r2SCAN meta-GGA predicts that lead zirconium oxide (Amm2) has a d_NN(Zr–O) of 2.02 angstrom and a d_NN(Pb–O) of 2.34 angstrom.
r2SCAN+rVV10 gives silicon ditelluride (P2₁/c) a d_NN(Si–Te) of 2.52 angstrom.
r2SCAN meta-GGA predicts that CuZn2AlSe4 (I-42m) has a d_NN(Al–Se) of 2.40 angstrom, a d_NN(Cu–Se) of 2.42 angstrom and a d_NN(Zn–Se) of 2.45 angstrom.
r2SCAN meta-GGA predicts that Hf2Ta2C3 (C2/m) has a d_NN(Ta–C) of 2.16 angstrom and a d_NN(Hf–C) of 2.26 angstrom.